First-principles data

crystal	space group	theory	bulk modulus [GPa]
zirconium indium antimonide (Zr10In3Sb3)	#189	DFT-r2SCAN	110
Zr-Pt-Sn compound Zr6PtSn	#200	DFT-r2SCAN	118